Calculations on V6CuAl5 (space group Immm) with r2SCAN (remark: metallic, and in good metals electrons carry most of the heat) yield a bulk-to-shear modulus ratio of 1.35, a longitudinal sound velocity of 7.08 km s⁻¹, a vt of 4.33 km s⁻¹, a vm of 4.78 km s⁻¹, a Debye temp. of 586 K and an amorphous limit of the lattice thermal conductivity of 1.5 W/m·K.

With r2SCAN, we obtain for Sr5Al6 (space group P-6m2) (remark: metallic, and in good metals electrons carry most of the heat) a bulk-to-shear modulus ratio of 1.66, a longitudinal sound velocity of 4.59 km s⁻¹, a vt of 2.66 km s⁻¹, a vm of 2.95 km s⁻¹, a Debye temp. of 286 K and an amorphous limit of the lattice thermal conductivity of 0.58 W/m·K.

With r²SCAN+rVV10, we obtain for Ca3Bi2Sb (space group No. 193) (remark: metallic, and in good metals electrons carry most of the heat) a bulk-to-shear modulus ratio of 2.00, a longitudinal sound velocity of 3.46 km s⁻¹, a vt of 1.90 km s⁻¹, a vm of 2.11 km s⁻¹, a Debye temp. of 195 K and an amorphous limit of the lattice thermal conductivity of 0.39 W/m·K.

Calculations on Zn2AlTe4 (space group No. 111) with r²SCAN+rVV10 (remark: metallic, and in good metals electrons carry most of the heat) yield a bulk-to-shear modulus ratio of 5.28, a longitudinal sound velocity of 2.97 km s⁻¹, a vt of 1.16 km s⁻¹, a vm of 1.31 km s⁻¹, a Debye temp. of 126 K and an amorphous limit of the lattice thermal conductivity of 0.31 W/m·K.

With r2SCAN, we obtain for LaSc2MgPt2 (space group P-3m1) (remark: metallic, and in good metals electrons carry most of the heat) a bulk-to-shear modulus ratio of 3.30, a longitudinal sound velocity of 3.61 km s⁻¹, a vt of 1.68 km s⁻¹, a vm of 1.89 km s⁻¹, a Debye temp. of 201 K and an amorphous limit of the lattice thermal conductivity of 0.49 W/m·K.

Calculations on SrPdSn2Ge (space group No. 107) with r2SCAN (remark: metallic, and in good metals electrons carry most of the heat) yield a bulk-to-shear modulus ratio of 2.50, a longitudinal sound velocity of 3.90 km s⁻¹, a vt of 1.99 km s⁻¹, a vm of 2.23 km s⁻¹, a Debye temp. of 229 K and an amorphous limit of the lattice thermal conductivity of 0.52 W/m·K.

Calculations on YScZn (space group No. 129) with r2SCAN (remark: metallic, and in good metals electrons carry most of the heat) yield a bulk-to-shear modulus ratio of 1.99, a longitudinal sound velocity of 4.68 km s⁻¹, a vt of 2.57 km s⁻¹, a vm of 2.86 km s⁻¹, a Debye temp. of 296 K and an amorphous limit of the lattice thermal conductivity of 0.66 W/m·K.

Calculations on Ca2Au4AlSi3 (space group No. 115) with r2SCAN (remark: metallic, and in good metals electrons carry most of the heat) yield a bulk-to-shear modulus ratio of 2.65, a longitudinal sound velocity of 4.25 km s⁻¹, a vt of 2.13 km s⁻¹, a vm of 2.39 km s⁻¹, a Debye temp. of 266 K and an amorphous limit of the lattice thermal conductivity of 0.66 W/m·K.

With r²SCAN+rVV10, we obtain for In2Se (space group C2/m) (remark: metallic, and in good metals electrons carry most of the heat) a bulk-to-shear modulus ratio of 2.14, a longitudinal sound velocity of 3.00 km s⁻¹, a vt of 1.61 km s⁻¹, a vm of 1.80 km s⁻¹, a Debye temp. of 179 K and an amorphous limit of the lattice thermal conductivity of 0.39 W/m·K.

Calculations on AgAlTeSe (space group No. 24) with r²SCAN+rVV10 yield a bulk-to-shear modulus ratio of 3.33, a longitudinal sound velocity of 3.78 km s⁻¹, a vt of 1.75 km s⁻¹, a vm of 1.97 km s⁻¹, a Debye temp. of 195 K and an amorphous limit of the lattice thermal conductivity of 0.45 W/m·K.

With r²SCAN+rVV10, we obtain for C5H10Br2O2 (space group No. 14) a bulk-to-shear modulus ratio of 2.01, a longitudinal sound velocity of 3.24 km s⁻¹, a vt of 1.77 km s⁻¹, a vm of 1.97 km s⁻¹, a Debye temp. of 270 K and an amorphous limit of the lattice thermal conductivity of 0.80 W/m·K.

With r2SCAN, we obtain for SrCuCrSe3 (space group P21/m) a bulk-to-shear modulus ratio of 1.80, a longitudinal sound velocity of 4.17 km s⁻¹, a vt of 2.36 km s⁻¹, a vm of 2.62 km s⁻¹, a Debye temp. of 279 K and an amorphous limit of the lattice thermal conductivity of 0.63 W/m·K.